{"formula": "Ca5ScIn6", "sg": "No. 71", "xc": "DFT-r2SCAN", "elastic stiffness C44 [GPa]": 41.9, "elastic stiffness C55 [GPa]": 8.7, "elastic stiffness C66 [GPa]": 37.8}
{"formula": "HfRuGa", "sg": "No. 189", "xc": "DFT-r2SCAN", "reflectance trough wavelength [nm]": 600, "R_min at the reflectivity dip [%]": 41}
{"formula": "YSc2HfRh4", "sg": "No. 166", "xc": "DFT-r2SCAN", "spectral width of the hyperbolic regime [eV]": 0.00, "average interband dielectric loss factor ε″ over the 800–2500 nm band": 26}
{"formula": "FeRhPd", "sg": "No. 107", "xc": "DFT-r2SCAN", "reflectance at 450 nm [%]": 63, "reflectance at 550 nm [%]": 67, "reflectance at 633 nm [%]": 68, "reflectance at 650 nm [%]": 68}
{"formula": "RuMo2Te4", "sg": "No. 2", "xc": "r²SCAN+rVV10 shifted to the HSE06 gap", "n(589 nm) at 43° from the a axis": 3.93, "refractive index (589 nm, 46° from c)": 4.30, "refractive index at 589 nm for light polarized at 12° to b": 4.33}
{"formula": "ZnNi2O3(O2)", "sg": "No. 12", "xc": "r²SCAN+U", "3d-projected electron count per Zn site in the occupied bands": 9.9, "occupied Zn 3d band center relative to the Fermi level [eV]": -5.60, "3d-projected electron count per Ni site in the occupied bands": 8.1, "occupied Ni 3d band center relative to the Fermi level [eV]": -3.69, "2p-projected electron count per O site in the occupied bands": 4.8, "occupied O 2p band center relative to the Fermi level [eV]": -4.26}
{"formula": "Mg2InNpO6", "sg": "No. 146", "xc": "DFT-r2SCAN", "site-projected magnetic moment of Np [μ_B]": 1.84}
{"formula": "Hf4Ir3Zn", "sg": "No. 139", "xc": "DFT-r2SCAN", "Im ε_inter at ħω = 0.5 eV": 56, "Im ε_inter at ħω = 0.75 eV": 41, "Im ε_inter at ħω = 1 eV": 28, "Im ε_inter at ħω = 1.25 eV": 21, "Im ε_inter at ħω = 1.5 eV": 29, "Im ε_inter at ħω = 2 eV": 17}
{"formula": "KBiPdCl6", "sg": "No. 149", "xc": "r²SCAN+rVV10", "unsigned on-site spin magnetic moment (Pd, w/ SOC) [μ_B]": 1.26}
{"formula": "PuTa4O11", "sg": "No. 182", "xc": "r²SCAN+U", "unsigned on-site spin magnetic moment (Pu, w/ SOC) [μ_B]": 4.48, "net spin moment μS from a spin-orbit calculation [μB per formula unit]": 5.75}
{"formula": "Ru2Ir", "sg": "No. 12", "xc": "DFT-r2SCAN", "average interband dielectric loss factor ε″ over the 800–2500 nm band": 46}
{"formula": "Yb(SeO3)F", "sg": "No. 2", "xc": "DFT-r2SCAN", "net magnetic moment μ [μ_B/atom]": 0.00}